Calculated properties

ScHfIrCu (space group F-43m) was studied in DFT (r2SCAN), where its density of states within about 0.2 eV of the Fermi level equals 0.625 states/eV per atom and its mean Fermi velocity equals 4.283 10⁵ m/s.
Ta4In (space group #12) was studied in DFT-PBEsol, where its density of states within about 0.2 eV of the Fermi level equals 0.915 states/eV per atom.